r2SCAN+U predicts that O<sub>24</sub>P<sub>6</sub>TiW<sub>3</sub> (P1, no. 1) has a heat of formation of -2.5 eV/atom.